First-principles data

monoclinic Br4NaRbSr in #11 by r²SCAN+rVV10 shifted to the HSE06 gap -> refractive index at long wavelengths 1.67, electronic permittivity 2.79, refractive index at 589 nm 1.70, birefringence at long wavelengths 0.020, birefringence at 589 nm 0.021, Abbe number 35
Ag6CuSe4 in I-42m by r2SCAN meta-GGA -> electrons per atom (filled shells, Ag 4d) 9.8, band centre from the Fermi level (filled shells, Ag 4d) -4.03 eV, electrons per atom (filled shells, Cu 3d) 9.8, band centre from the Fermi level (filled shells, Cu 3d) -2.14 eV, electrons per atom (filled shells, Se 4p) 4.8, band centre from the Fermi level (filled shells, Se 4p) -3.15 eV
rhombohedral Mn3PS8 in #166 by HSE06 hybrid DFT -> theoretical band gap 0.3 eV
hexagonal IrLaMg in #189 by r2SCAN meta-GGA -> colour CIELAB (L*) 78, colour CIELAB (a*) -1, colour CIELAB (b*) 0.00, colour CIELAB (C*) 1
tetragonal Ru2SiTa in #139 by r2SCAN meta-GGA -> states at the Fermi level 0.37 per eV per atom
rhombohedral KS6SbTe2 in #146 by r²SCAN+rVV10 -> energy of formation -0.3 eV/atom
orthorhombic BaCuSb3 in #63 by r²SCAN+rVV10 -> plasma frequency 5.15 eV, rms Fermi velocity 8.87 ×10⁵ m/s, resistivity times mean free path 17.4 ×10⁻¹⁶ Ω m², lowest plasma frequency 1.43 eV, highest plasma frequency 6.70 eV, resistivity times mean free path along best axis 10.2 ×10⁻¹⁶ Ω m²
Au3Ga2Al in Pmmn by r2SCAN meta-GGA -> nearest neighbours (Au–Al) 2.55 Å, nearest neighbours (Au–Ga) 2.58 Å
cubic HPbPu3 in #221 by r2SCAN meta-GGA -> states at the Fermi level per eV per atom of its element (Pu 6d) 0.22, states at the Fermi level per eV per atom of its element (Pu 5f) 3.74, states at the Fermi level per eV per atom of its element (Pb 6s) 0.010, states at the Fermi level per eV per atom of its element (Pb 6p) 0.11, states at the Fermi level per eV per atom of its element (H 1s) 0.002
hexagonal AlLaPt2 in #194 by r2SCAN meta-GGA -> width of hyperbolic range 0.00 eV, mean interband ε2 from 800 to 2500 nm 35
monoclinic CsPbTl2 in #11 by HSE06 hybrid DFT -> theoretical band gap 0.0 eV
Ag3F in Pmm2 by r2SCAN meta-GGA -> electrons per atom (filled shells, Ag 4d) 9.9, band centre from the Fermi level (filled shells, Ag 4d) -4.11 eV, electrons per atom (filled shells, F 2p) 5.7, band centre from the Fermi level (filled shells, F 2p) -4.86 eV